Computed values

α-silicon nitride (#159), P_Si defect, at the 6c position, 4 × N at ⟨d⟩ = 1.73 Å / DFT (r2SCAN) / distance between P and its nearest neighbor N in the -1 charge state 1.67 angstrom / off-center displacement of P (charge state -1) 0.94 angstrom